* silicon disulfide (SiS2) (No. 14), palladium incorporated on the silicon sublattice, 1 out of 12: PET-OMat-S+D3(BJ) (machine-learned potential) substitution energy 3.3 eV